First-principles data

* amorphous phase of InGaZnO4 (270 K/ps quench), In atom (bonded to 6 O; 3.42 Å from the defect) at interstitial H (charge -1; as H on metal; nearest metals Zn at 1.7 Å, In at 1.8 Å, Zn at 2.9 Å, Ga at 3.2 Å and In at 3.4 Å): r2SCAN meta-GGA (remark: such values missed their lab check, which had only other elements; a learned potential made the glass; usually not the lowest form at this charge; includes a lasting rearrangement of the glass) ¹¹⁵In quadrupole coupling C_Q (eQV_zz/h) -183 MHz, EFG tensor asymmetry 0.66